Li$_6$O(O$_2$)$_2$ in P$\bar{3}$m1, no. 164 by r²SCAN => density 2.17 g/cm³, cohesive energy 3.72 eV/atom
lead titanium oxide PbTi$_2$O$_6$ in P4$_2$/mnm, no. 136 by HSE06+D3 => magnetic moment 0.00 μB per atom
L21 Co$_2$MnGe, (110)-oriented surface by learned potential, on a structure that it relaxed and DFT didn't => adsorption energy of H by a learned potential, on a structure that it relaxed and DFT didn't -0.90 eV, adsorption energy of N by a learned potential, on a structure that it relaxed and DFT didn't -0.80 eV, adsorption energy of H less that of N by a learned potential, on a structure that it relaxed and DFT didn't -0.09 eV
CrFeP2 in Pmn21, (101) surface by RPBE => adsorption energy of H by RPBE -0.09 eV